According to DFT-PBE, a NbMoN2(11-20) slab (P-6m2) (8.8 Å thin film) has a DOS within ~0.2 eV of E_F of 0.374 states/eV per atom. According to rSCAN, AgIn (P3m1) has an avg. Fermi velocity v_F of 10.12 10⁵ m/s.